Computed values

| Crystal | Space group | System | Theory | Cell volume per atom [Å³ per atom] |
|---|---|---|---|---|
| Ni4P8N | P1 | no spin | r²SCAN | 13.4 |